HSE06-D3(BJ)//r²SCAN+rVV10 predicts that the reaction Al(CH3)2* + H* → AlCH3* + CH4(g) (elimination from an adsorbed fragment; the group's CH3 leaves with the other site's H) at two bonded surface atoms (Al-H and N-Al(CH3)2) on otherwise uncovered AlN(10-10) (1.23 nm² cell) (remark: not checked against measurements; the surface rearranged as it relaxed) has a reaction energy (to the separated products) of 1.23 eV, a reaction energy (to the adsorbed products, before desorption) of 0.79 eV and a desorption energy of the gaseous product of 0.44 eV. r²SCAN+rVV10//rev-vdW-DF2 predicts that Si3H8(ads) → SiH3SiH2SiH2(ads) + H(ads) on iPr-dad-precovered (0.6 nm⁻²) Co/Si-terminated CoSi(100) (1.56 nm² cell, iPr-dad: 1,4-diisopropyl-1,4-diazabutadiene) (remark: the same calculation in rev-vdW-DF2 missed its lab check on clean surfaces' barriers; an adsorbate has partly split; an adsorbed state may be short-lived; it may split as it lands; the slab's lower magnetic state isn't used) has an activation barrier from the adsorbed reactant of 0.55 eV. HSE06 predicts that a F_O-C_O pair in alpha-Al2O3 (charge 0, spin 1/2, about C1 symmetry, nucleus: Al with 4 O at 1.82 to 2.08 Å and 1 C at 1.97 Å, 1.97 Å from the atom with the most spin) (remark: the isotropic part lacks core polarization) has an isotropic ²⁷Al hyperfine coupling a of 70.5 MHz and an axial ²⁷Al hyperfine coupling b (A∥ = a + 2b) of 8.91 MHz. rev-vdW-DF2 predicts that the conversion of one adsorbed N2H4 to 2 adsorbed NH2 species on the molybdenum (110) surface precovered by (CH3)3CN at an areal density of 2.9 per nm² (1.75 nm² cell) (remark: this method missed its lab check on clean surfaces' barriers; the clean surface's cell may differ in width) has an energy of the transition state less that on the clean surface, both relative to the gas of 0.64 eV. binary-encounter-Bethe (BEB) theory on G0W0 levels//ωB97X-D3(BJ) gives gaseous SnMe3(NHtBu) (name: (tert-butylamido)trimethyltin) (remark: not checked against measurements) an electron-impact ionization rate coefficient (Maxwellian electrons, kT = 2 eV) of 8e-16 m³/s, an electron-impact ionization rate coefficient (Maxwellian electrons, kT = 3 eV) of 6.2e-15 m³/s, an electron-impact ionization rate coefficient (Maxwellian electrons, kT = 5 eV) of 4e-14 m³/s and an electron-impact ionization rate coefficient (Maxwellian electrons, kT = 10 eV) of 2e-13 m³/s. r²SCAN gives a Zn atom (bonded to 4 O; 2.92 Å from the defect) at an O vacancy holding one H (charge -1; as H on metal; the missing O was bonded to 1 In, 1 Ga and 1 Zn; nearest metals Ga at 1.6 Å, Zn at 1.7 Å, In at 2.5 Å, Zn at 3.2 Å and Ga at 3.2 Å) in amorphous In-Ga-Zn oxide (In:Ga:Zn = 1:2:1) (remark: not checked against measurements; a learned potential made the glass; metals trap two of the electrons, and in HSE06 such forms are almost never as stable as charge +1; without the cell's charged background, about 0.2 eV higher per unit of positive charge; with the core hole its sign may differ) an initial-state Zn 1s binding-energy shift (relative to its element's mean in the defect-free film) of 0.08 eV and an initial-state Zn 1s binding-energy shift (relative to the same atom without the defect) of 0.07 eV. ωB97X-D3(BJ) gives an intermediate species in the vapor-phase oxidative addition RuCl2(CO)2 + N2H4 → Ru(NH2)2Cl2(CO)2 (singlet, with both the old and the new bonds) an entropy at 298 K and 1 bar relative to the separated reactants of -187.9 J/(mol K) and a total Hirshfeld charge on the first reactant's atoms of -0.42 e. RPBE on rescaled r²SCAN geometries gives Cl at a vacancy trap on the Hf sublattice of HfB2 [P6/mmm] (remark: not checked against measurements) a log10 of the vacancies per host atom needed to trap half of the Cl (100 °C) of -100.1, a log10 of the vacancies per host atom needed to trap half of the Cl (400 °C) of -56.0 and a log10 of the vacancies per host atom needed to trap half of the Cl (800 °C) of -35.6. rev-vdW-DF2 gives an ordered monolayer of C6H6O (R-OH → RO* + H*, R = phenyl, H* on a surface anion) on clean wz-ZnO(10-10) surface (2.98 molecules per nm², 1 per cell) a mean number of bonds to the surface of 2 per molecule, a bond length from the molecule's O to the surface's Zn of 2.00 Å and a bond length from the molecule's C to the surface's Zn of 2.24 Å. r²SCAN+rVV10 gives wurtzite AlN with Mg on 8.33% of the cation sites and Ti on 8.33% of the cation sites ((0001) film at -2% biaxial strain, one quasi-random Al40Mg4Ti4N48 cell, lowest unconstrained path found for polarization reversal in 48 formula units) a volume per cation site (at the transition state) of 21.20 Å³, a c/a ratio (at the transition state) of 1.669 and a calculated band gap (at the transition state) of 2.29 eV. r²SCAN gives cleavage fracture on (001) planes in NbP [I41md] (NbAs-type structure, cut between atomic planes 1.91 Å apart, with Nb outermost on one side and P on the other) (remark: r2SCAN probably overstates the clean faces' magnetism) a rigid separation energy (at a rigid opening of 0.15 Å) of 0.138 J/m², a rigid separation energy (at a rigid opening of 0.3 Å) of 0.482 J/m², a rigid separation energy (at a rigid opening of 0.45 Å) of 0.937 J/m², a rigid separation energy (at a rigid opening of 0.6 Å) of 1.431 J/m², a rigid separation energy (at a rigid opening of 0.8 Å) of 2.080 J/m² and a rigid separation energy (at a rigid opening of 1.05 Å) of 2.805 J/m². r²SCAN+rVV10 predicts that a surface W atom (bonded to H and 10 W; level with the adsorbate-free surface's top heavy atom; one of 2 alike) beside the adsorbed product of the step SiH3(NiPr2) → SiH3* + NiPr2* on uncovered (110) face of tungsten (coverage 0.88 per nm²) (remark: the product may have lower forms) has a bond length W-H of 2.08 Å, a shortest bond length W-W of 2.65 Å and a longest bond length W-W of 3.13 Å. r²SCAN+rVV10 on r²SCAN geometries predicts that the recoil ejection of F from the surface of fluorinated bixbyite In2O3(111), 3.4 bridge-bonded F per nm² (kick along the outward normal to the F atom, which has 3 F-In bonds to the surface and lies 0.32 Å below the highest atom, 1.78 nm² cell at 0 K) (remark: not checked against measurements) has a frozen-atom removal energy (to take neutral F far away with every atom frozen) of 5.83 eV. PBEsol predicts that the band of the twist of NH2 bonded to Ga and Hf (mixed with the rock of NH2 bonded to Ga; one mode per cell) at the reacting site after the step N-H* + HfCl4 → N-HfCl3* + HCl on GaN(10-10) fully covered with Ga–NH2 and N–H groups (one adsorbate per top-layer Ga or N) (1.0 nm² cell) (remark: the product may have lower forms) has a harmonic wavenumber of 895 cm-1. LAK with a full core hole on r²SCAN geometries predicts that an O atom (neighbours Zn at 1.89 Å (which has 3 O), Zn at 1.96 Å (4 O), Zn at 2.00 Å (4 O), Zn at 2.04 Å (4 O); 2.74 Å from the defect) at an O vacancy (charge +2; the missing O was bonded to 1 In and 3 Zn; nearest metals Zn at 2.0 Å, Zn at 2.5 Å, In at 2.5 Å, Zn at 2.9 Å and Zn at 3.2 Å) in underdense amorphous InGaZnO4 of density 4.75 g/cm³ (1 eV broadening, energy scale calibrated to ZnO's measured peak) (remark: such values missed their lab check; a learned potential made the glass) has an onset of the O K-edge absorption (where the cross-section reaches 0.25 Mb) of 531.71 eV, a centroid of the O K-edge absorption (over 528 to 548 eV) of 538.64 eV, a peak energy of the O K-edge absorption (1st of 3 peaks) of 534.1 eV, a peak energy of the O K-edge absorption (2nd of 3 peaks) of 536.8 eV and a peak energy of the O K-edge absorption (3rd of 3 peaks) of 545.0 eV. HSE06 on r²SCAN geometries predicts that a Zn atom (bonded to 4 O; 3.59 Å from the defect) at interstitial H (charge +1; as a hydroxyl; nearest metals Zn at 2.4 Å, Zn at 2.5 Å, Zn at 2.5 Å, Zn at 2.6 Å and Zn at 2.6 Å) in amorphous In-Zn oxide (In:Zn = 1:5) (remark: such values missed their lab check; a learned potential made the glass; includes a lasting rearrangement of the glass) has a quadrupole coupling C_Q of ⁶⁷Zn of 12.8 MHz. RPBE gives an adsorbed rhenium cluster of 3 atoms on clean RuAl(110) (lowest form found, unreacted with the surface) (remark: the same calculation in r2SCAN+rVV10 missed its lab check) a binding energy per atom against isolated adatoms (positive if bound) of 0.47 eV, an energy to detach one atom as an isolated adatom of 0.54 eV, an energy per atom relative to the bulk metal of 1.71 eV and a binding energy per atom against free atoms (positive if bound) of 5.34 eV. HSE06 on r²SCAN geometries gives an O atom (bonded to 2 In and 1 Ga; 3.28 Å from the defect) at an O vacancy (charge 0; the missing O was bonded to 1 In and 2 Ga; nearest metals Ga at 1.3 Å, Ga at 1.8 Å, In at 2.4 Å, Ga at 3.3 Å and Ga at 3.6 Å) in amorphous In-Ga oxide (In:Ga = 1:5) (remark: such values missed their lab check; a learned potential made the glass) a quadrupole coupling C_Q of ¹⁷O of 4.75 MHz. LAK on r²SCAN geometries gives an O atom (bonded to 1 In and 2 Ga at 1.84 to 2.07 Å) in amorphous In-Ga-Zn oxide (In:Ga:Zn = 2:3:1) (defect-free, quenched sample 6) (remark: such values missed their lab check; a learned potential made the glass) a quadrupole coupling C_Q of ¹⁷O of 5.06 MHz. r²SCAN gives H interstitial near the GeO2–Ge(110) interface (1.8 Å into the amorphous GeO2 from interface 2, bonded to 1 O at charge +1, bonded to 1 O at charge -1) (remark: one site in one model; one charge is only metastable; the H stays a proton, with its electrons on the stack's own atoms; its depth differs with its charge; the same calculation in HSE06 missed its lab check) a transition level above valence band of Ge (+1/0) of 0.71 eV and a transition level above valence band of Ge (+1/-1) of 0.52 eV. r²SCAN on HSE06 geometries gives the point defect Bi_Si in beta-Si3N4 (charge -2, spin 1/2, about Cs symmetry, nucleus: N with 3 Si at 1.73 to 1.77 Å, 3.06 Å from the atom with the most spin, mean of 2 alike) (remark: in a test radical the isotropic part was over 25% off the all-electron value) an isotropic ¹⁴N hyperfine coupling a of 7.05 MHz and an axial ¹⁴N hyperfine coupling b (A∥ = a + 2b) of 1.33 MHz. r²SCAN molecular dynamics gives one impact of a neutral 50 eV Ne atom on p(2×2)-reconstructed clean Si(100) with buckled dimers (incident along the normal, on a line that passes 1.79 Å from Si at the top and 0.84 Å from Si 1.4 Å below the top, slab at 0 K) (remark: not checked against measurements; not converged with the k-mesh; one trajectory, not a mean) a relaxed depth of the Ne that stays (below the host's highest atom, negative above it) of 3.8 Å, a distance from the Ne that stays to the nearest Si atom (after relaxing) of 2.71 Å, a number of the slab's bonds left broken (between the atoms that remain, after relaxing) of 14 and a number of new bonds in the slab (between the atoms that remain, after relaxing) of 22. r²SCAN+rVV10 predicts that the etch step *InCl + HCl(g) → *InCl-Cl + H (on 1 As) (HCl splitting its H-Cl bond; once the site has reacted with 1 HCl) on clean In0.5Ga0.5As(110) (1.46 nm² cell) (remark: the alloy is an ordered stand-in; the saddle covers only a later part of the step) has a In-Cl distance at the transition state (a bond that the reaction forms) of 2.73 Å and a Cl-H distance at the transition state (a bond that the reaction breaks) of 1.48 Å. LAK on r²SCAN geometries predicts that an O atom (bonded to 1 Ga and 2 Zn at 1.85 to 1.93 Å) in gallium zinc oxide (amorphous, 1 Ga per 2 Zn) (defect-free, quenched sample 7) (remark: such values missed their lab check; a learned potential made the glass) has a quadrupole coupling C_Q of ¹⁷O of 4.52 MHz. PBEsol on HSE06 geometries predicts that a Si_Hf-C_O pair in HfO2 [Pca21] (charge +1, spin 1/2, on the O site with 4 Hf at a mean 2.18 Å, about C1 symmetry, nucleus: Si with 3 O at 1.66 to 1.68 Å and 1 C at 1.85 Å, part of the defect, 1.85 Å from the atom with the most spin) (remark: the electron may be partly the host's own) has a net spin on the atom (in its Voronoi cell) of 0.024 electrons. r²SCAN gives Ce on Y's site in YAl3N4 [Cm] (an ordered alloy) a unpaired electrons (charge +1) of 0.0, a unpaired electrons (charge 0) of 1 and a local moment on the Ce atom (charge 0, in its PAW sphere) of 0.75 μB. PBEsol ΔSCF on r²SCAN+rVV10 geometries gives a Br atom (bonded to Zn of the surface; accepting an H bond from S) of reacted HBr (split into Br (on Zn) and H (on S)) on bare zinc-blende ZnS(110) (coverage 0.82 per nm²) (remark: not checked against measurements; other products may be lower) a core-level Br 3d5/2 binding-energy shift (relative to Br bonded to H in gaseous HBr) of -3.66 eV. r²SCAN gives polar orthorhombic (Pca21) Hf0.5Zr0.5O2 with Zn on 6.25% of the cation sites and W on 6.25% of the cation sites (stress-free, one quasi-random Hf14Zr14Zn2W2O64 cell, uniform polarization reversal through the tetragonal structure) (remark: not checked against measurements) a switching barrier of 38.4 meV per formula unit, an energy of the reversed state relative to the start, with the dopants left in place of -3.9 meV per formula unit and a spontaneous polarization (half the charge switched along c) of 49.9 μC/cm². r²SCAN predicts that migration of the Mg interstitial in ZrSi2 [Cmcm] (axes c < a < b) (remark: not checked against measurements) has a migration barrier (within the (010) plane) of 1.24 eV, a migration barrier (in all three dimensions) of 2.03 eV and a solution energy at the highest saddle (against bulk Mg) of 4.48 eV. RPBE//rev-vdW-DF2 gives the reaction Al(CH3CH(CH2)CH3)3* → Al(CH3CH(CH2)CH3)2* + CH3CH(CH2)CH3* on Al-terminated θ-CuAl2(001) precovered with 1.6 dmap per nm² (1.83 nm² cell, dmap: 1-dimethylamino-2-propoxide) (remark: the layer rearranges into a higher form than its reference, and a lower one may exist; an adsorbed state may be short-lived; it may split as it lands; the surface itself rearranges; the reactant is unbound in this method, so this means little) an activation barrier from the adsorbed reactant of 0.77 eV. ωB97M-V/SMD//B3LYP-D4 predicts that the breaking of the Ge-Si bond in a cluster model of SiGe, Ge(SiH3)(OH)2-SiH3, on reaction with HF2⁻ in the aqueous phase (6 further explicit waters, etchant at 1 mol/L, associative path) (remark: this method missed its lab check; no saddle was found, so a constrained structure stands in for it) has a Gibbs energy of the first transition state relative to the separated reactants (Ge-F forms, 25 °C) of 63.3 kJ/mol. r²SCAN predicts that the point defect Ni_i in ordered Ga0.25Al0.75P [P-43m] (an ordered alloy) (remark: a lower state may be missing) has a unpaired electrons (charge +2) of 2, a unpaired electrons (charge +1) of 1, a unpaired electrons (charge 0) of 0.0, a local moment on the Ni atom (charge +2, in its PAW sphere) of 1.05 μB and a local moment on the Ni atom (charge +1, in its PAW sphere) of 0.70 μB.